Calculated properties

rev-vdW-DF2 run on S_ad on the (0001) face of Ti, 1.9 S atoms/nm², most stable site (remark: magnetic, but relaxed without spin) finished: lowest of the three S normal-mode frequencies in a rigid host = 112 1/cm, middle of the three vibrational frequencies of S (host atoms fixed) = 236 1/cm, highest of the three S normal-mode frequencies in a rigid host = 295 1/cm
r2SCAN meta-GGA run on single S atom inserted into amorphous WN, in one cell, at the most stable site, with nearby atoms W 2.50, W 2.52, W 2.53, W 2.59, N 2.63, W 2.65, N 2.70, W 2.77, N 2.80 Å away (remark: a learned potential made the glass) finished: lowest of the three normal-mode frequencies of sulfur in a rigid host = 241 1/cm, S vibrational frequency (host atoms fixed, middle of three modes) = 317 1/cm, highest of the three normal-mode frequencies of sulfur in a rigid host = 351 1/cm